[LDA] GdScO3 in its perovskite form, epitaxial (110) film, in-plane biaxial strain of +2%, orthorhombic Pnma, pseudocubic a ≤ b, monodomain, 0 K, strain held fixed (remark: not checked against measurements): lowest principal static permittivity = 20.6, middle principal static permittivity = 23.4, highest principal static permittivity = 27.4
[HSE06 on r2SCAN geometries] amorphous indium zinc oxide with an atomic In:Zn ratio of 1:2, Zn atom (bonded to 4 O; 3.22 Å from the defect) at an O vacancy with one H 3.9 Å away (charge -1; as H on metal; the missing O was bonded to 1 In and 3 Zn; the metals nearest to the vacant site are In at 1.7 Å, Zn at 1.8 Å, In at 2.4 Å, In at 2.5 Å and Zn at 3.2 Å) (remark: such values missed their lab check; a learned potential made the glass; it may ionize in a larger cell; metals trap two of the electrons, and in HSE06 such forms are almost never as stable as charge +1; includes a lasting rearrangement of the glass): quadrupole coupling C_Q of ⁶⁷Zn = 17.5 MHz
[HSE] alpha-aluminum oxide, Ge at the Al position next to C at the O position, charge +1, spin 1, about C1 symmetry, nucleus: Ge with 1 C at 1.86 Å and 5 O at 1.86 to 2.03 Å, part of the defect, 1.86 Å from the atom with the most spin (remark: the isotropic part lacks core polarization): isotropic ⁷³Ge hyperfine coupling a = 21.3 MHz, axial ⁷³Ge hyperfine coupling b (A∥ = a + 2b) = 0.46 MHz
[rev-vdW-DF2] reaction cyclo[CCHCHCHCHCHCHCH]* → CHCHCHCHCHCCHCH* on Al/Cu-terminated η2-CuAl(001) (axes b < c < a) (remark: this method missed its lab check): activation barrier from the adsorbed reactant = 1.26 eV
[rev-vdW-DF2] SiH3CH3* on Si-terminated tetragonal WSi2(112) with Br* preadsorbed at 6.4 nm⁻², surface cell area 1.24 nm² (remark: this method missed its lab check on clean surfaces; the surface itself rearranges; the layer has a lower arrangement that the search missed): adsorption energy (negative if bound) = -0.27 eV, change in adsorption energy from the clean surface (positive if weaker) = 0.04 eV
[r2SCAN ΔSCF on r2SCAN+rVV10 geometries] α-quartz SiO2(10-10) with 7.6 vicinal silanols per nm², C atom (in C5H16NSi, which has no bond to the surface; bonded to 3 H and N; one of 2 alike) of reacted SiMe3(NMe2) (turned into C5H16NSi (with H from the slab, with no bond to the surface)), 0.76 nm⁻² coverage (remark: not checked against measurements; other products may be lower): core-level C 1s binding-energy shift (relative to C bonded to 3 H and N in gaseous SiMe3(NMe2)) = 0.99 eV, initial-state part of the C 1s shift (relative to C bonded to 3 H and N in gaseous SiMe3(NMe2)) = 1.73 eV, final-state (screening) part of the C 1s shift (relative to C bonded to 3 H and N in gaseous SiMe3(NMe2)) = -0.74 eV
[r²SCAN] amorphous indium gallium oxide with an atomic In:Ga ratio of 2:1, O atom (bonded to 3 In and 1 Ga at 2.04 to 2.35 Å), sample 4, generated by quenching, no defect introduced (remark: such values missed their lab check; a learned potential made the glass): quadrupole coupling C_Q of ¹⁷O = -1.73 MHz, field-gradient asymmetry η = 0.63
[HSE] cubic scandia, W diffusing interstitially, path: the lowest for long-range travel, charge +2 (remark: not checked against measurements): migration barrier = 2.91 eV, migration volume (positive if pressure raises the barrier) = -1.7 Å³
[harmonic transition-state theory on rev-vdW-DF2] CH3OH* → CH3O* + H* over Mo(110) carrying 1.1 PhMe/nm², surface cell area 1.75 nm² (remark: this method missed its lab check on clean surfaces' barriers; any barrier to entering the layer is left out): log10 of the reaction probability per collision from the gas (300 °C, if the layer doesn't block it) = 0.0
[r²SCAN] zinc-blende InP [F-43m], Tc on In's site, in its lowest form at each charge: isotropic principal value of the elastic dipole (positive if it expands the crystal) (charge 0) = -6.6 eV
[r²SCAN] tungstenite (tungsten disulphide) [P6_3/mmc, no. 194], C at the S position, 2H polytype, at the measured lattice, charge -1, C3v symmetry, local vibrational mode: the highest of 2, 2-fold degenerate: isotope shift of the harmonic wavenumber (¹³C in place of ¹²C at the defect's C) = -23.9 cm-1
[DD-PBE0 on HSE06 geometries] C-type yttria, Sb at the Y position, charge -3, spin 1/2, on the Y site with 6 O at a mean 2.28 Å, about C2 symmetry, nucleus: O with 3 Y at 2.12 to 2.19 Å, 3.32 Å from the atom with the most spin, mean of 2 alike (remark: this charge is never the stable one): isotropic ¹⁷O hyperfine coupling a = -3.63 MHz, axial ¹⁷O hyperfine coupling b (A∥ = a + 2b) = -0.86 MHz, net spin on the atom (in its Voronoi cell) = 0.008 electrons
[rev-vdW-DF2] Mo/Si-terminated tetragonal MoSi2(110) with one Mo atom at 2.3 Å depth replaced by Ti (remark: this method missed its lab check on pure metals): substitution energy (Ti taken from solid Ti, Mo returned to solid Mo) = 0.18 eV, segregation energy (from the like site 4.6 Å deep, negative if this site is favored) = -0.07 eV
[HSE06 on r2SCAN+rVV10 geometries] Pca2₁ ZrO2:N (3.12% anion-site substitution, 1.56% of O sites vacant for charge compensation), coherent with the polar phase's (001) plane at +2% biaxial strain, in its own energetically preferred orientation, Zr32O61N2 simulation cell (remark: not checked against measurements): highest filled level relative to the polar Pca21 film's (aligned at the anions) = -0.16 eV, lowest empty level relative to the polar Pca21 film's (aligned at the anions) = 0.03 eV
[r²SCAN] In-Ga-Zn oxide (amorphous, 1:1:4 metal atomic ratio), Zn atom (bonded to 4 O; 2.59 Å from the defect) at interstitial H (charge +1; as a hydroxyl; nearest metals Zn at 2.4 Å, Ga at 2.4 Å, Zn at 2.6 Å, In at 2.7 Å and Ga at 3.3 Å) (remark: not checked against measurements; a learned potential made the glass; includes a lasting rearrangement of the glass; without the cell's charged background, about 0.2 eV higher per unit of positive charge; with the core hole its sign may differ): initial-state Zn 1s binding-energy shift (relative to its element's mean in the defect-free film) = 0.30 eV, initial-state Zn 1s binding-energy shift (relative to the same atom without the defect) = 0.15 eV
[optB86b-vdW on r2SCAN geometries] ruthenium aluminide [Pm-3m, no. 221], Ca at the Ru position (remark: not checked against measurements): solution energy (against bulk Ca and bulk Ru) = 2.17 eV